Calculated properties

We ran rev-vdW-DF2 on Si2Cl6* on Ni/Si-terminated NiSi(111) with Si* preadsorbed at 2.6 nm⁻² (slab cell with a surface area of 1.16 nm²) and found that its intra-adsorbate Cl–Si bond length is 2.05 angstrom and its adsorbate Si–Si bond length is 2.36 angstrom.
When SiBrCl3* on Si-terminated Mo5Si3(110) is calculated with rev-vdW-DF2, the intra-adsorbate Cl–Si bond length is 2.04 angstrom and the intra-adsorbate Si–Br bond length is 2.21 angstrom.